[r2SCAN+rVV10//rev-vdW-DF2] hexagonal WAl5 [P6_322], (10-11)-oriented surface, outer planes as cut: Al/Al/Al/Al at depths of 0.0/0.3/0.6/0.9 Å, number 2 by rising energy of 2 such terminations, which differ deeper down (remark: not checked against measurements): work function Φ = 4.71 eV
[DFT-r2SCAN] 4H-SiC, S replacing Si, ground-state configuration in each charge state (remark: the same atoms are lower as another defect; not checked against measurements): trace of the relaxation volume tensor for q = +1, EF at the VBM = 2.0 Å3, trace of the relaxation volume tensor for q = +1, EF at the CBM = 2.3 Å3, ∂E^f/∂ε_biax, (001) plane, tensile ε > 0, q = +1, EF = VBM = -134 meV/%, minimum ∂E_form/∂ε over orientations, uniaxial tension along [100] with lateral relaxation, charge state +1, Fermi level at Ev = -87 meV/%, maximum strain derivative of the defect formation energy over orientations, uniaxial tension along [100], charge state +1, Fermi level at the VBM = 13 meV/%